Calculations on PbZnTe2 (P4/mmm) with SOGGA yield a bulk modulus of 51 GPa.
With MACE-MPA-0 (machine-learned potential), we obtain for rhombohedral LiIr₂AgO₆ (R3, No. 146) (-1% axial strain in the [112̄0] direction) a volume of 11.0 Å³/atom.
With GGA-PBEsol, we obtain for Mn6CN2 (P-31m) a bulk modulus of 249 GPa.
Calculations on tetragonal La₂VAlO₆ (P4/mmm, No. 123) with WC yield a net magnetic moment of 0.20 μB/atom.